Task: estimate the LAK on r2SCAN geometries result for an O atom (neighbours Ga at 1.91 Å (which has 4 O), Zn at 1.97 Å (4 O), Zn at 2.04 Å (4 O), In at 2.32 Å (4 O); 3.29 Å from the defect) at an O vacancy holding one H (charge 0; as H on metal; the missing O was bonded to 1 In, 1 Ga and 1 Zn; nearest metals Zn at 2.1 Å, Ga at 2.2 Å, In at 2.3 Å, Zn at 2.8 Å and In at 3.0 Å) in amorphous InGaZnO4 of low density (5.24 g/cm³) (remark: a learned potential made the glass; this form is never the stable one in HSE06).
Answer: N$_s$↑ − N$_s$↓ in the atom's PAW sphere 0.012 electrons and p-projected spin density integrated over the atomic PAW sphere 0.065 electrons